Calculated properties

* CClBrI⁺ formation from gas-phase CClBr2I (e⁻ + CClBr2I → CClBrI⁺ + Br + 2e⁻): B2GP-PLYP-D3(BJ)//ωB97X-D3(BJ) (remark: this method's mean absolute error is over its lab check's limit) thermodynamic threshold energy at 0 K 9.88 eV
* F⁺ fragment ion production via e⁻ + NbF5(CO) → NbF4(CO) + F⁺ + 2e⁻ in the gas phase: B2GP-PLYP-D3(BJ)//ωB97X-D3(BJ) (remark: not checked against measurements) thermodynamic threshold energy at 0 K 22.65 eV
* gas-phase dissociative ionization e⁻ + CoMe(CO)3 → Co(CO)3⁺ + CH3 + 2 e⁻: ωB97M-V//ωB97X-D3(BJ) (remark: not checked against measurements; far from the other functionals; a ground state's spin is unsure) thermodynamic threshold energy at 0 K 8.46 eV
* electron-induced dipolar dissociation of gaseous GeH2(NH3) into H⁻ and GeH(NH3)⁺: PBE0-D3(BJ)//ωB97X-D3(BJ) (remark: not checked against measurements) thermodynamic threshold energy at 0 K 8.68 eV
* gas-phase dissociative ionization e⁻ + n-C3F7OCF=CF2 → CF3CFCF2OCFCF2 + F⁺ + 2 e⁻, parent molecule: perfluoro(propyl vinyl ether): B2GP-PLYP-D3(BJ)//ωB97X-D3(BJ) (remark: this method's mean absolute error is over its lab check's limit) thermodynamic threshold energy at 0 K 22.25 eV
* gas-phase dissociative ionization e⁻ + SnCl3(NHMe) → SnCl3⁺ + NHMe + 2 e⁻: ωB97M-V//ωB97X-D3(BJ) (remark: not checked against measurements) thermodynamic threshold energy at 0 K 11.40 eV
* electron-induced dipolar dissociation of gaseous SeO2(OH)2 into O⁻ and SeO(OH)2⁺: PBE0-D3(BJ)//ωB97X-D3(BJ) (remark: not checked against measurements) thermodynamic threshold energy at 0 K 11.49 eV
* electron-induced dipolar dissociation of gaseous VCl3(SH) into Cl⁻ and VCl2(SH)⁺: ωB97M-V//ωB97X-D3(BJ) (remark: not checked against measurements; the double hybrid and the other functionals disagree) thermodynamic threshold energy at 0 K 8.52 eV
* Cl⁺ fragment ion production via e⁻ + ZrCl2 → ZrCl + Cl⁺ + 2e⁻ in the gas phase: ωB97M-V//ωB97X-D3(BJ) (remark: not checked against measurements; a ground state's spin is unsure) thermodynamic threshold energy at 0 K 18.34 eV
* dissociative electron ionisation of an isolated AlH2(SiH3) molecule into AlH2⁺, neutral SiH3 and 2 outgoing electrons: CCSD(T)//ωB97X-D3(BJ) (remark: not checked against measurements) thermodynamic threshold energy at 0 K 10.07 eV
* gas-phase dissociative ionization e⁻ + tBuI → tBu⁺ + I + 2 e⁻, parent molecule: tert-butyl iodide: CCSD(T)//ωB97X-D3(BJ) thermodynamic threshold energy at 0 K 9.10 eV
* the gas-phase dissociative electron attachment e⁻ + CH2Cl2 → CHCl2 + H⁻: CCSD(T)//ωB97X-D3(BJ) (remark: not checked against measurements) thermodynamic threshold energy at 0 K 3.35 eV